Computed values

We ran PBEsol on the (001) surface of LiAlO2 (P41212) (11.0 Å film) and found that its surface energy σ is 1.71 J/m2.
We ran PBEsol on a thin (110)-oriented layer of Mo2W (about 9 Å thick) and found that its work function Φ is 4.78 eV.
We ran PBEsol on the (110) surface of VGeSi (F222) (8.2 Å film) and found that its work function Φ is 4.39 eV.
When an ultrathin sheet of Sc6Se3TeS5 is calculated with PBE (remark: doubtful: it includes the strain energy of another functional's geometry), the mixing enthalpy ΔH_mix with respect to Sc2SeTe2 and Sc2SeS2 in the same 2D structure is 1.057 meV per atom.
When an ultrathin sheet of ordered HfSSe0.5Te0.5 (Pm, no. 6) (2 layers) is calculated with r2SCAN+D3(BJ), the cleavage energy Ecl is 0.33 J/m2.
When V(Mg)⁰ in PbMgLi2 (P63/mmc, no. 194) (24-atom cell) is calculated with r2SCAN (remark: doubtful: the moment doesn't fit the electron count, so bands are partly filled on this k-mesh), the net spin magnetization integrated over the cell is 1.188 μ_B and the maximum local spin moment is 0.091 μ_B.
When V(N)⁰ in TiHf2CN2 (P-3m1, no. 164) (24-atom cell) is calculated with PBEsol, the N(E) within ~0.4 eV of EF is 0.335 states/eV per atom.
When Si2GeO6 (C222, no. 21) is calculated with PBE+D3, the V/N is 14.7 Å³ per atom.
We ran PET-MAD-S 1.6 (machine-learned potential) on the (0001) surface of alpha-Zr (P63/mmc) (10.3 Å film) and found that its surface energy σ is 1.79 J/m2. Experimentally, Zr (α (hcp), P63/mmc) has a mean surface energy of 1.9 J/m².
We ran PBE on MnS (R-3m) and found that its lattice parameter a is 3.640 angstrom and its c-axis length is 8.824 angstrom.
We ran r2SCAN on an ultrathin sheet of Ga4Al2Se3S3 (remark: doubtful) and found that its E_vac − E_CBM is 3.70 eV.
When an ordered Ge0.5Sn0.5O2(010) slab (Cmmm, no. 65) (9.8 Å film) is calculated with PBEsol, the ionization potential is 7.19 eV.
When P(S) (site 3 of 4) in W3NbS8 (P-6m2, no. 187) (1 in 24) is calculated with PBE+D3(BJ) (remark: doubtful), the N(E) within ~0.4 eV of EF is 0.261 states/eV per atom.
We ran PBE on ScInO3 (R3c) and found that its incompressibility is 161 GPa.
We ran RPBE on ordered InP0.25As0.75 (Pm, no. 6) and found that its V/N is 29.8 Å³ per atom.
We ran AM05 on L12 PtPd3 (Pm-3m, no. 221) (remark: doubtful: it includes the strain energy of another functional's geometry) and found that its ΔH_mix from the Fm-3m end members Pd and Pt is -20.67 meV per atom.
We ran r2SCAN on the (100) surface of NbW2Mo3 (C2/m) (9.5 Å film) and found that its theoretical bandgap energy is 0.00 eV.
We ran PET-OMAD-S (machine-learned potential) on Al3CuPt (P3m1, no. 156) and found that its incompressibility is 120 GPa.
When a TaCrO4(110) slab (I41md, no. 109) (4.6 Å film) is calculated with HSE06, the ionization potential is 7.84 eV.
When Sn2CdAu (P-3m1, no. 164) is calculated with PET-MAD-S 1.6 (machine-learned potential), the heat of formation is -0.07 eV atom⁻¹.
We ran PBEsol on the (010) surface of TiPdSi2 (Pmc21) (9.5 Å film) and found that its N(E) within ~0.2 eV of EF is 0.552 states/eV per atom.
When a GaLi2(010) slab (Cmcm, no. 63) (4.7 Å film) is calculated with PBEsol, the N(E) within ~0.2 eV of EF is 0.514 states/eV per atom.
When a B2NP(11-20) slab (P3m1, no. 156) (8.7 Å film) is calculated with WC, the E_vac − E_CBM is 3.94 eV.
We ran MACE-MPA-0 (machine-learned potential) on Si(Ta)⁰ (site 3 of 3) in TaSiC2 (P3m1, no. 156) (36-atom cell, from the pure elements) and found that its defect formation energy is 0.48 eV.